crystal  symmetry  functional  result
orthorhombic SrYCuTe₃ (strontium yttrium copper telluride)  No. 62  r²SCAN+rVV10  electron DOS mass m_de 0.64 m_e; effective density of states in the conduction band at 300 K 1.3e+19 cm⁻³; energy difference between the first and second conduction bands 0.21 eV; effective mass of holes 0.56 m_e; density-of-states mass m_d* for holes 0.74 m_e; N_v at 300 K 1.6e+19 cm⁻³
tetragonal intermetallic HfZr₂Pd  No. 123  r2SCAN  hyperbolic bandwidth 0.00 eV; mean interband ε″ (800–2500 nm) 44
tetragonal intermetallic Mg₂MnPd₉  No. 123  r2SCAN  density of electronic states at ε_F 0.93 per eV per atom
tetragonal intermetallic MgGaBi₂  No. 123  r²SCAN+rVV10  R(450 nm) 74 %; R(550 nm) 62 %; R(633 nm) 65 %; R(650 nm) 67 %
monoclinic intermetallic PaReAl₂  No. 11  r2SCAN  electric field gradient V_zz at Re 55.0 ×10²¹ V/m²; rhenium electric field gradient (EFG) asymmetry parameter 0.17; unsigned quadrupole coupling constant (QCC) of Re 2581 MHz; frequency of the uppermost Re NQR line 770 MHz; electric field gradient V_zz at Al -1.37 ×10²¹ V/m²; aluminum electric field gradient (EFG) asymmetry parameter 0.71
orthorhombic RaLa₂H₈ (radium lanthanum hydride)  No. 71  r2SCAN  avg. Bader vol. (Ra) 27.8 Å3; avg. Bader vol. (La) 21.0 Å3; avg. Bader vol. (H) 9.9 Å3
rhombohedral MnFe₃Si₄ (manganese iron silicide)  No. 146  r2SCAN  magnetic moment per atom 0.6 Bohr magnetons per atom
orthorhombic Li₂PbCuF₈ (lithium lead copper fluoride)  No. 65  r²SCAN+U  number of electrons in occupied 6s states per Pb atom 0.8; VBM-referenced center of mass of the occupied Pb 6s partial DOS -7.33 eV; number of electrons in occupied 6p states per Pb atom 0.7; VBM-referenced center of mass of the occupied Pb 6p partial DOS -4.20 eV; number of electrons in occupied 3d states per Cu atom 9.1; VBM-referenced center of mass of the occupied Cu 3d partial DOS -2.33 eV